Within r²SCAN+rVV10, Li2BaBr4 (space group I-42d) is found to have a Ba quadrupolar coupling constant CQ (absolute value) of 30.9 MHz, a highest Ba NQR frequency of 15.5 MHz, a Vzz(Br) of 7.99 ×10²¹ V/m², a quadrupole asymmetry parameter for bromine of 0.69, a Br quadrupolar coupling constant CQ (absolute value) of 59.6 MHz and a highest Br NQR frequency of 32.1 MHz.

Sn₂In₃PdCa₃ (space group #189) was studied in r2SCAN, where its Pd quadrupolar coupling constant CQ (absolute value) equals 36.1 MHz, its highest Pd NQR frequency equals 10.8 MHz, its Vzz(In) equals -9.17 ×10²¹ V/m², its quadrupole asymmetry parameter for indium equals 0.13, its In quadrupolar coupling constant CQ (absolute value) equals 171 MHz and its highest In NQR frequency equals 28.5 MHz.

Sr2MnTiO5 (space group Ima2) was studied in r²SCAN+U, where its Mn quadrupolar coupling constant CQ (absolute value) equals 38.7 MHz, its highest Mn NQR frequency equals 11.5 MHz, its Vzz(Ti) equals -0.93 ×10²¹ V/m², its quadrupole asymmetry parameter for titanium equals 0.46, its Ti quadrupolar coupling constant CQ (absolute value) equals 5.56 MHz and its highest Ti NQR frequency equals 1.17 MHz.

Ga₂NiLa₅ (space group #55) was studied in r2SCAN, where its Ga quadrupolar coupling constant CQ (absolute value) equals 7.64 MHz and its highest Ga NQR frequency equals 4.07 MHz.

AlIr₂Co₂Mn₂Si (space group #115) was studied in r2SCAN, where its Al quadrupolar coupling constant CQ (absolute value) equals 0.464 MHz, its highest Al NQR frequency equals 0.139 MHz, its Vzz(Si) equals 0.15 ×10²¹ V/m² and its quadrupole asymmetry parameter for silicon equals 0.00.

Within r²SCAN+rVV10, YSnBi (space group Cmcm) is found to have a Bi quadrupolar coupling constant CQ (absolute value) of 608 MHz and a highest Bi NQR frequency of 101 MHz.

Within r2SCAN, Bi2TiO5 (space group Cmc21) is found to have a Ti quadrupolar coupling constant CQ (absolute value) of 22.3 MHz and a highest Ti NQR frequency of 4.60 MHz.

Within r²SCAN+rVV10, TaTlOBr₂Cl₂ (space group #5) is found to have a Br quadrupolar coupling constant CQ (absolute value) of 137 MHz, a highest Br NQR frequency of 71.5 MHz, a Vzz(Cl) of 7.50 ×10²¹ V/m², a quadrupole asymmetry parameter for chlorine of 0.63, a Cl quadrupolar coupling constant CQ (absolute value) of 14.8 MHz and a highest Cl NQR frequency of 7.89 MHz.